amorphous In-Zn oxide (In:Zn = 2:1), O atom (bonded to 3 In at 2.02 to 2.12 Å), defect-free, quenched sample 5 by LAK on r²SCAN geometries (remark: such values missed their lab check; a learned potential made the glass) => C_Q (e²qQ/h) of ¹⁷O 4.35 MHz
interstitial H in non-crystalline In-Sn oxide of metal ratio In:Sn = 9:1 by HISS + transition-state theory with r²SCAN prefactors (remark: a learned potential made the glass; the activation energy is too high, to judge by measurements on In-Ga-Zn oxides) => σ(Ea) of the defect diffusivity across samples, q = +1, T = 100–400 °C 0.25 eV
Si0.5Ge0.5(100), with OH on each dimer's Si and H on its Ge, on alternate sides of the row, etch step (*Ge)(*GeH)(*Si)Si(OH) + HF(g) + H2O(g) → (*Ge)(*Si)SiF(OH) + *GeH2 + H2O(g) (HF breaking the Si-Ge dimer bond, with H2O as the proton's relay), at the Si that starts bonded to O at 1.66, Si at 2.36, Ge at 2.40 and Ge at 2.46 Å, whose 2.46 Å bond breaks, 1.22 nm² cell by rev-vdW-DF2//r²SCAN+rVV10 (remark: not checked against measurements; one random arrangement of the alloy) => energy change on co-adsorbing the two unreacted molecules (negative means bound) -1.24 eV, ΔE (separated reactants → separated products) -1.38 eV
BP (F-43m) at 3.12% Be occupancy of the B site (1.3×10²¹ Be atoms per cm³), neutral dopants in a periodic supercell, undoped r2SCAN lattice parameters, without SOC by r2SCAN (remark: not checked against measurements) => cell volume times rms matrix element of the dopant potential between valence states separated by 0.69 Å⁻¹ and lying 0.43 eV from the band edge 60 eV Å³
tetragonal Pt2YSi2 [No. 139] by RPBE (remark: not checked against measurements; the lattice has imaginary phonons at 295 K in one or more functionals) => ρ₀λ product along a (constant mean free path approximation) 13.0 ×10⁻¹⁶ Ω m², ρλ along the c axis at constant λ 9.14 ×10⁻¹⁶ Ω m², directionally averaged resistivity–mean free path product, constant-λ approximation 11.4 ×10⁻¹⁶ Ω m²
bare TiN(100) surface, Cl atom (in Cl3Si; bonded to Si; one of 2 alike) of the adsorbed product of the step Si2Cl6 → SiCl3* + SiCl3* (SiCl3 = trichlorosilyl), adsorption density 0.86 nm⁻² by r²SCAN ΔSCF on r²SCAN+rVV10 geometries (remark: its lab check passed, but had no case like this; the product may have lower forms; a charge-transfer final state, so the main line may lie higher) => Cl 2p3/2 binding energy (referenced to the Fermi level, calibrated to one measured line) 199.92 eV
Si(110), with one H on each top Si atom, etch step (*Si)(*SiH)2Si(OH) + HF(g) → (*SiH)2SiF(OH) + *SiH (HF breaking the Si-Si back bond), 1.25 nm² cell by transition-state theory on RPBE//r²SCAN+rVV10 (remark: r2SCAN+rVV10 missed its lab check on barriers) => log10 of the rate of passage through the TS in s⁻¹ per free site from the gas-phase reactant at 1 Torr and 25 °C -26.6, log10 of the rate of passage through the TS in s⁻¹ per free site from the gas-phase reactant at 1 Torr and 250 °C -13.8, log10 of the rate of passage through the TS in s⁻¹ per free site from the gas-phase reactant at 1 Torr and 600 °C -6.8, log10 of the rate constant in s⁻¹ for reaction from the adsorbed state at 25 °C -20.3, log10 of the rate constant in s⁻¹ for reaction from the adsorbed state at 250 °C -6.2
orthorhombic Si2N2O [No. 36], aluminum dopant on a silicon site adjacent to a fluorine dopant on an oxygen site (AlSi–FO), charge -1, spin 1/2, about C1 symmetry, nucleus: N with 3 Si at 1.71 to 1.78 Å, 1.78 Å from the atom with the most spin by HSE06 (remark: this charge is never the stable one) => a_iso(¹⁴N) 51.7 MHz, axial part b of the ¹⁴N hyperfine interaction (A∥ = a_iso + 2b) 4.59 MHz, ¹⁴N nuclear quadrupole coupling constant -2.19 MHz, asymmetry parameter η 0.12, atomic spin population (Voronoi partitioning) 0.104 electrons, PAW-sphere s spin population of the atom 0.017 electrons
SiO2 on the basal planes of 4H-SiC, C atom (bonded to 1 N at 1.62 Å and 4 Si at 1.84 to 1.88 Å; bonded to the added N; 1.7 Å into the 4H-SiC from the interface at the Si face (0001) of 4H-SiC) at a C dangling bond (backed by three Si, a C adatom over a second-layer C) with N in place of the C (charge +2; 0.1 Å into the 4H-SiC from the interface at the Si face (0001) of 4H-SiC) in a stack by PBEsol ΔSCF on HSE06 geometries (remark: atoms' shifts narrowly missed their lab check; one small model of the interface; a final state kept from drawing electrons into an empty level) => C 1s binding energy shift with respect to the same atom without the defect 3.50 eV, C 1s binding-energy shift excluding final-state screening, vs. the same atom with no defect 3.57 eV, contribution of final-state screening to the carbon 1s XPS shift compared with the same atom without the defect -0.07 eV
gas-phase conversion of MoO2(NH2)Cl to MoO2(NH2)2 via protonolysis by NH3 with release of HCl by transition-state theory with Eckart tunneling on PW6B95-D3(BJ)//ωB97X-D3(BJ) (remark: the same calculation in ωB97M-V missed its lab check on rates) => log₁₀ of the rate coefficient in cm³ molecule⁻¹ s⁻¹ at 100 °C in the high-pressure limit -22.4, log₁₀ of the rate coefficient in cm³ molecule⁻¹ s⁻¹ at 200 °C in the high-pressure limit -20.5, log₁₀ of the rate coefficient in cm³ molecule⁻¹ s⁻¹ at 300 °C in the high-pressure limit -19.2, log₁₀ of the rate coefficient in cm³ molecule⁻¹ s⁻¹ at 400 °C in the high-pressure limit -18.3
gas-phase dissociative electron attachment e⁻ + Te(tBu)Cl → TeCl⁻ + tBu by ωB97M-V//ωB97X-D3(BJ) (remark: not checked against measurements) => Eth (thermochemical, 0 K) -0.25 eV
reaction Cu(dmap)2* → Cu(dmap)* + dmap* on Al-terminated θ-CuAl2(001) precovered with 5.5 C2H5 per nm², 1.83 nm² cell, dmap: 1-dimethylamino-2-propoxide by RPBE//rev-vdW-DF2 (remark: the surface itself rearranges; the layer rearranges into a higher form than its reference, and a lower one may exist; the clean surface was searched harder than the layer; the clean surface's value is doubtful) => ETS(covered) − ETS(clean), both relative to the gas phase 6.14 eV
a shorted capacitor of wurtzite AlN (0001) between W(110) electrodes, 8 cation planes thick, bcc W strained to fit the film, abrupt single-domain model, polarized from bottom to top, with one N vacancy in the layer of cation plane 5 from the bottom, one per 42 Å², neutral cell, planes counted from the interface that the polarization points away from by r²SCAN+rVV10 (remark: not checked against measurements) => average cation Bader charge in cation layer 7 2.39 e, average cation Bader charge in cation layer 8 2.16 e
TiSi2 [Fddd], randomly placed Sn atoms on Si sites, 6.2 per 100 lattice sites, or 9% of the Si sites, atoms at rest, averaged over directions by LDA + Kubo-Greenwood on PBEsol geometries (remark: the extrapolation to zero broadening is over 20% unsure) => residual electrical resistivity 13.1 μΩ cm, residual electrical resistivity normalized by defect concentration 2.1 μΩ cm per % of sites
gaseous LaCl2(NHMe), name: dichloro(methylamido)lanthanum by binary-encounter-Bethe (BEB) theory on G0W0 levels//ωB97X-D3(BJ) (remark: not checked against measurements) => peak total electron-impact ionisation cross-section 18.7 Å², E(σ_max) for electron-impact ionization 68 eV
wurtzite AlN, boron dopant on an aluminum site adjacent to a carbon dopant on a nitrogen site (BAl–CN), charge -1, Cs symmetry, local vibrational mode: the only one, shared by the defect's B and C by RPBE at r²SCAN's lattice (remark: may lie within the host's longitudinal optical band) => ω_harm 925 cm-1
CH2CHCH2* dissociation to CH2CHCH* + H* on the (100) face of Ni-terminated δ-Ni2Si, axes chosen so that b < a < c, carrying 11.5 Si per nm², slab area 1.05 × 10⁻¹⁴ cm² per cell by harmonic transition-state theory on optB88-vdW//rev-vdW-DF2 (remark: the same calculation in rev-vdW-DF2 missed its lab check on clean surfaces' barriers; the surface itself rearranges; the barrier may be too high, as the path starts above the reactants' lowest state) => decadic logarithm of the forward rate coefficient in s⁻¹ at 200 °C -1.0, decadic logarithm of the forward rate coefficient in s⁻¹ at 300 °C 1.6, decadic logarithm of the forward rate coefficient in s⁻¹ at 400 °C 3.4
Co atom dissolved interstitially in amorphous Na2Si2O5, charge state +1, EF at midgap, averaged over the lowest-energy site of each cell by HSE06 on r²SCAN geometries (remark: not checked against measurements; a learned potential made the glass) => insertion energy relative to an isolated Co atom -2.79 eV
gas-phase ion-pair formation e⁻ + S(OEt)2 → S(OEt)⁻ + OEt⁺ (rearranged) + e⁻ by B2GP-PLYP-D3(BJ)//ωB97X-D3(BJ) (remark: not checked against measurements) => Eth (thermochemical, 0 K) 7.34 eV
O-doped Σ19 (116)[1-10] symmetric tilt grain boundary of bcc W, segregant areal density 1.62 nm^-2 by PBEsol (remark: the same calculation in r2SCAN missed its lab check) => most negative segregation energy among the sites, from the most stable site in bulk W (negative = attractive) -3.42 eV
bare RuAl(110), ordered monolayer of the amine C10H6F17N (R-NH2 → RNH2*, R = 1H,1H,2H,2H-perfluorodecyl), 2.28 molecules per nm², 2 per cell by r²SCAN+rVV10 on rev-vdW-DF2 geometries (remark: not checked against measurements; r2SCAN+rVV10's magnetism here may be an artefact) => average reaction energy per adsorbate (uncoated surface and gas as reference, negative = favourable) -2.12 eV, work function of the unfunctionalized surface 4.82 eV
amorphous SiOₓ with x = 1.75 (modelled as Si40O70), one NH3 molecule, at one cell's bottleneck, in a ring of 7 Si and 6 O atoms, centred 2.39 Å from the nearest atom of the undisturbed glass, closest contact H to O 2.02 Å by r²SCAN on r²SCAN+rVV10 geometries (remark: not checked against measurements; the glass is a bond-switching model) => permeation energy barrier ΔE_perm (top of the easiest pathway through the glass, with the free gas as zero) 0.54 eV, energy barrier for diffusion along the easiest path through the glass (highest point minus lowest-energy site) 1.03 eV
bare Pd(111) slab, O atom (bonded to Ru, and to Pd of the surface; one of 3 alike) of intact adsorbed RuO4, adsorption density 0.95 nm⁻² by r²SCAN ΔSCF on r²SCAN+rVV10 geometries (remark: not checked against measurements) => O 1s binding energy shift relative to O bonded to Ru in gas-phase RuO4 (work function of the adsorbate-free surface added) -4.49 eV, O 1s BE shift, initial-state part (adsorbate-free surface WF added, reference: O bonded to Ru in gas-phase RuO4) -1.01 eV, electronic relaxation part of the work-function-corrected oxygen 1s XPS shift vs. O attached to Ru in RuO4 vapour (Φ of the adsorbate-free surface added) -3.48 eV
InGaZnO4 [P2/m], Mg on Zn's site next to a vacancy of In, with its cations ordered, on the In site with 6 O neighbours at a mean 2.19 Å, net spin 1 μB at charge -2 and 0 μB at charge -3 by HSE06 + one-dimensional multiphonon theory (remark: the same atoms are lower as another defect; the pair isn't bound at some charges; the carrier changes its orbital on the way; from an extrapolated curve; other routes probably dominate; such values missed their lab check badly, and real capture can be far faster) => hole capture cross section by direct multiphonon emission at 300 K for the defect in charge state -3 6.3e-15 cm², hole capture cross section by direct multiphonon emission at 150 K for the defect in charge state -3 8.7e-15 cm², hole capture cross section by direct multiphonon emission at 450 K for the defect in charge state -3 5.6e-15 cm², nonradiative hole capture coefficient at 300 K, direct multiphonon emission, for a centre initially in charge state -3 5.2e-08 cm³/s, Ea(σp) near 300 K, q = -3 before capture -0.01 eV